## orthorhombic PbGa₂O₄ in Ama2
r2SCAN results
n(Pb 6s) per atom summed over filled states: 1.8
mean energy of the filled lead 6s states measured from the valence band edge: -5.04 eV
n(Pb 6p) per atom summed over filled states: 0.9
mean energy of the filled lead 6p states measured from the valence band edge: -2.20 eV
n(Ga 4s) per atom summed over filled states: 0.5
mean energy of the filled gallium 4s states measured from the valence band edge: -5.47 eV

## cubic Ca₂Sn in Fm-3m
r2SCAN results
n(Sn 5s) per atom summed over filled states: 1.7
mean energy of the filled tin 5s states measured from the valence band edge: -6.10 eV
n(Sn 5p) per atom summed over filled states: 4.6
mean energy of the filled tin 5p states measured from the valence band edge: -0.56 eV

## Y5Rh2In4 in Pbam
r2SCAN results
n(In 5p) per atom summed over filled states: 2.3
normalized first moment of the occupied In 5p projected density of states about E_F: -2.07 eV

## tetragonal Ni₂RhAl₃ in P4/mmm
r2SCAN results
n(Ni 3d) per atom summed over filled states: 9.0
normalized first moment of the occupied Ni 3d projected density of states about E_F: -2.40 eV
n(Rh 4d) per atom summed over filled states: 8.5
normalized first moment of the occupied Rh 4d projected density of states about E_F: -3.42 eV
n(Al 3p) per atom summed over filled states: 2.3
normalized first moment of the occupied Al 3p projected density of states about E_F: -4.60 eV